CCHCHCCHCC* → CHCHC* + CCHCC* on Ru(10-15) was studied in RPBE//rev-vdW-DF2, where its activation barrier from the adsorbed reactant equals 1.24 eV.
Within RPBE + defect scattering theory, an In substitutional (In_Ir) in Ir (Fm-3m, cubic) is found to have a residual resistivity in the dilute limit of 4.08 μΩ cm per at.%.
A C atom (bonded to 3 H and Zn) of intact adsorbed ZnMe2 on pristine am-InGaZnO4 surface (surface coverage 0.86 nm⁻²) was studied in HSE06 ΔSCF on r2SCAN+rVV10 geometries (remark: its lab check passed, but had no case like this; one small patch, and a learned potential made the glass; at best metastable, as a reacted form is lower), where its core-level C 1s binding energy (from the vacuum level of the adsorbate-free surface, calibrated to one measured line) equals 289.14 eV.
Within transition-state theory on HSE06-D3(BJ)//r2SCAN+rVV10 (no better than guessing on published processes), the initial uptake of tricarbonyl(trimethylenemethane)ruthenium after the inhibitor acetylacetone (enol) (100 Pa; a layer with a one-molecule gap in each cell wherever it stays) on wurtzite CoO(0001) with 5.7 bridging OH per nm² (a model of cobalt's native oxide) versus amorphous SiO2 with 4.1 OH per nm² (P_prec = 10 Pa) (remark: r2SCAN+rVV10 missed its lab check on sticking probabilities; first steps on ideal surfaces, not a film's selectivity; one patch of a glass that a learned potential made; the reference surface relaxed to a lower form; the slab has a lower form; this approach missed its lab check on selectivity; uptake on oxidised Co may be too high) is found to have a log10 of the uptake rate on oxidised Co over that on SiO2 (150 °C) of -3.3.
Within r2SCAN+rVV10//rev-vdW-DF2, the reaction CHCHCHCC* + O* → CCHCHCC* + OH* on Mo(111) (remark: the same calculation in rev-vdW-DF2 missed its lab check) is found to have an activation barrier from the separately adsorbed reactants of 0.92 eV.
Within hybrid DFT (HSE06), the C-N pair (C_O–N_O) in alpha-quartz SiO2 (P3221, trigonal) (charge 0, spin 1/2, about C1 symmetry, nucleus: O with 2 Si at 1.61 to 1.62 Å, 2.81 Å from the atom with the most spin) is found to have a net p spin on the atom (in its PAW sphere) of 0.010 electrons.
The Mg-N pair (Mg_Hf–N_O) in monoclinic HfO2 (P21/c, monoclinic) (charge 0, at a 3-fold site of O, C1 symmetry, atom: the defect's N, with 1 O, 2 Hf and 1 Mg as neighbours) was studied in DFT (r2SCAN), where its single-atom (Einstein) wavenumber (stiffest axis, with all other atoms held) equals 792 cm-1, its single-atom (Einstein) wavenumber (middle axis, with all other atoms held) equals 582 cm-1 and its single-atom (Einstein) wavenumber (softest axis, with all other atoms held) equals 391 cm-1.
Within PBEsol on rescaled r2SCAN geometries, an unsupported (110) film with a thickness of 1.9 nm, made of RuAl (Pm-3m, cubic) (9 layers of atoms, upper face decorated with ordered fluorine adatoms (7.9 nm⁻²), J ∥ [1-10], T = 300 K) (remark: not checked against measurements) is found to have a ballistic conductance per width (Fermi level shifted by -0.2 eV) of 22.6 G₀/nm, a ballistic conductance per width (Fermi level shifted by -0.1 eV) of 20.9 G₀/nm, a ballistic conductance per width (Fermi level shifted by +0.1 eV) of 18.1 G₀/nm and a ballistic conductance per width (Fermi level shifted by +0.2 eV) of 15.8 G₀/nm.
Within transition-state theory on rev-vdW-DF2//r2SCAN+rVV10, the reaction NH2* + H* → NH3(g) (recombinative desorption) at two neighbouring top atoms (Ga-NH2 and Ga-H) on otherwise H-covered GaN(0001), with one Al atom in the nearest like top site that isn't bonded to the site (H on three top atoms in four, 1.05 nm² cell) (remark: r2SCAN+rVV10 missed its lab check on barriers; the products lie above the transition state; the surface rearranged as it relaxed) is found to have a log10 of the rate constant of crossing the barrier in s⁻¹ (from the start of the path, 700 °C) of 6.4, a log10 of the rate constant of crossing the barrier in s⁻¹ (from the start of the path, 900 °C) of 7.7 and a log10 of the rate constant of crossing the barrier in s⁻¹ (from the start of the path, 1100 °C) of 8.6.
Within r2SCAN-D4/SMD//B3LYP-D4, the reaction in water in which HO2⁻ oxidizes the Si–Ge bond of Si(OSiH3)(GeH3)2-GeH3 (a molecular model of SiGe underneath its native oxide) (3 extra explicit H2O, [etchant] = 1 M, multistep oxidation pathway) (remark: this method missed its lab check; no saddle was found, so a constrained structure stands in for it; in ωB97M-V/SMD it lies below a neighboring minimum, so is no barrier from that side) is found to have a Gibbs energy of the first transition state relative to the separated reactants (Si-O forms, 25 °C) of 24.7 kJ/mol.
Within DFT (r2SCAN), the B–vacancy pair (B_Si–v_Si) in diamond cubic Si (Fd-3m, cubic) (most stable configuration of each charge state) (remark: the spin is unsure) is found to have a transition level above valence band (0/-1) of 0.52 eV, a pressure coefficient of the transition level's height above the valence band (0/-1) of 4 meV/GPa and a pressure coefficient of the transition level's depth below the conduction band (0/-1) of -21 meV/GPa.
Within HSE06 (partly with r2SCAN force constants) + T-matrix and Boltzmann transport, Au on Al's site in alpha-Al2O3 (R-3c) (charge +2, no free-carrier scattering, averaged over directions) (remark: the same calculation in r2SCAN missed its lab check on dopants that give free carriers; the defect's scattering is probably a little low; may not be converged in the phonon mesh) is found to have a lattice thermal conductivity at 300 K (1e17 defects/cm³) of 37.3 W/(m K), a lattice thermal conductivity at 300 K (1e18 defects/cm³) of 37.0 W/(m K), a lattice thermal conductivity at 300 K (1e19 defects/cm³) of 34.4 W/(m K), a lattice thermal conductivity at 300 K (1e20 defects/cm³) of 23.8 W/(m K) and a lattice thermal conductivity at 300 K (1e21 defects/cm³) of 9.86 W/(m K).
Within DFT (r2SCAN), interstitial H (charge 0; as H on metal; nearest metals Zn at 1.7 Å, In at 2.1 Å, In at 2.5 Å, Zn at 2.9 Å and Zn at 3.0 Å) in amorphous InZnO_x (In/Zn = 1/2) (remark: not checked against measurements; a learned potential made the glass; the structure isn't a minimum in HSE06; this form is never the stable one in HSE06) is found to have a standard deviation of the whole ESR pattern from In, Ga and H hyperfine splittings of 20.3 mT, a standard deviation of the whole ESR pattern from In, Ga and H hyperfine splittings (without the nucleus that adds most) of 14.5 mT and a participation ratio of the spin (as a share of a cell of about 160 atoms) of 0.058.
Within PBE0-D3(BJ), gaseous WO2HI is found to have a dipole moment of 2.64 D, a HOMO energy of -8.72 eV, a calculated HOMO-LUMO gap of 5.18 eV, a zero-point energy of 37.9 kJ/mol, a standard entropy at 298 K of 341 J/(mol K) and a harmonic wavenumber of the strongest infrared band of 1027 cm-1.
YPdTl (P-62m, hexagonal) (relaxed using the r2SCAN functional) was studied in DFT (r2SCAN), where its ballistic conductance per area (across the (0001) plane) equals 0.567 ×10¹⁵ S/m², its ballistic conductance per area (across the (10-10) plane) equals 0.264 ×10¹⁵ S/m², its ballistic conductance per area (across the (11-20) plane) equals 0.263 ×10¹⁵ S/m² and its ballistic conductance per area (across the (10-11) plane) equals 0.542 ×10¹⁵ S/m².
Within transition-state theory on optB88-vdW//r2SCAN+rVV10, the reaction [C6H6N]* + RuCp2 → C5H5* + [C6H6N]Ru(C5H5) (RuCp2 = bis(cyclopentadienyl)ruthenium) at a full inhibitor layer of aniline (bound by aniline → C6H6N* + ½ H2; 5.4 per nm²), less one molecule per cell, on bare Cu(111) (1.48 nm² cell, gas at 10 Pa) (remark: not checked against measurements; a higher saddle may lie on the way; a lower path may exist; an inhibitor lifts off the surface, over an unknown barrier; from a constrained structure, not a true saddle; with estimated vibrations) is found to have a log10 of the rate constant of the reaction from the adsorbed state in s⁻¹ (250 °C) of -25.8.
an isolated pair of neutral Ge and Se atoms (lowest electronic state found, relative to the separate atoms) was studied in scalar-relativistic r2SCAN (remark: not checked against measurements), where its interaction energy (0.6 Å apart) equals 972.6 eV, its interaction energy (0.7 Å apart) equals 554.1 eV, its interaction energy (0.8 Å apart) equals 313.3 eV, its interaction energy (0.9 Å apart) equals 185.7 eV, its interaction energy (1 Å apart) equals 114.4 eV and its interaction energy (1.1 Å apart) equals 71.99 eV.
the gas-phase reaction Si(OCH3)3(CH2CH2CH3) + Si(NH2)4 → Si(NH2)3(NHSi(OCH3)2(CH2CH2CH3)) + CH3OH (second reactant: a molecular model of an amino group; surface modeled: silicon nitride) was studied in r2SCAN-D4//ωB97X-D3(BJ) (remark: not checked against measurements), where its activation enthalpy at 298 K (from separated reactants, singlet path) equals 97.1 kJ/mol.
Within PBE0-D3(BJ), the gas-phase reaction Ru(cod)(CO)3 → Ru(cod)(CO)2 + CO (cod: 1,5-cyclooctadiene) is found to have a Ru-C distance to the leaving ligand in the reactant of 1.922 Å, a total Wiberg-Mayer bond order to the leaving ligand of 0.82, a relaxed force constant of the bond that breaks of 249 N/m, a Bader charge on the leaving ligand in the reactant of -0.20 e and an electronic dissociation energy to unrelaxed fragments of 190 kJ/mol.
A Zn atom (bonded to 4 O at 1.91 to 2.00 Å) in amorphous In-Ga-Zn oxide (In:Ga:Zn = 4:2:3) (defect-free, quenched sample 4) was studied in LAK on r2SCAN geometries (remark: such values missed their lab check; a learned potential made the glass), where its quadrupole coupling C_Q of ⁶⁷Zn equals -17.9 MHz.
Within r2SCAN-D4//ωB97X-D3(BJ), the gas-phase dissociation SnCpCl3 → SnCl3 + Cp (remark: not checked against measurements) is found to have a bond dissociation energy at 0 K of 1.98 eV.
Cleavage along the (110) plane of NbC (Fm-3m, cubic) (cleaved between atomic layers 1.58 Å apart, each surface terminated by both Nb and C) was studied in PBEsol on rescaled r2SCAN geometries (remark: not checked against measurements; may be of another magnetic state), where its rigid work of separation (both faces together, unrelaxed) equals 7.66 J/m² and its peak traction (in rigid separation, estimated at r2SCAN's peak opening) equals 50.6 GPa.
the reaction Al(CH3CH(CH2)CH3)2(EtCp)* → Al(CH3CH(CH2)CH3)(EtCp)* + CH3CH(CH2)CH3* on Al/Co-terminated CoAl(110) was studied in harmonic transition-state theory on rev-vdW-DF2 (remark: this method missed its lab check on barriers; the program warned about an electronic state), where its log10 of the forward rate constant in s⁻¹ (200 °C) equals 9.7, its log10 of the forward rate constant in s⁻¹ (300 °C) equals 10.2, its log10 of the forward rate constant in s⁻¹ (400 °C) equals 10.5, its log10 of the backward rate constant in s⁻¹ (300 °C, per site at unit coverages) equals 4.6 and its log10 of the reaction probability per collision from the gas (300 °C) equals 0.0.
Within scalar-relativistic PBE0, an isolated neutral N–Al atom pair (lowest state identified, atoms colliding head-on, vs. initial relative kinetic energy) (remark: not checked against measurements) is found to have a distance of closest approach (at 1 eV) of 1.356 Å, a distance of closest approach (at 3 eV) of 1.283 Å, a distance of closest approach (at 10 eV) of 1.143 Å, a distance of closest approach (at 30 eV) of 0.947 Å, a distance of closest approach (at 100 eV) of 0.674 Å and a distance of closest approach (at 300 eV) of 0.4725 Å.